According to a hydrogen-like model (on r2SCAN's band mass), tellurium on the nitrogen site (Te(N)) in chalcopyrite ZnGeN₂ (remark: a hydrogen-like estimate) has an ionisation energy of the Te donor (E_CBM − ED) from HSE06 of 0.03 eV and a deepest defect energy level above the VBM or below the CBM, whichever is closer (DFT-HSE06) of 0.03 eV.